{"compound": "alpha-quartz SiO2", "space_group": "P3_221, No. 154", "system": "N replacing O adjacent to the Cu interstitial, charge +2, C1 symmetry", "method": "r2SCAN meta-GGA", "mean distance from N to 2 Si neighbours (for the defect's N) [Å]": 1.757, "net spin moment [μB]": 2}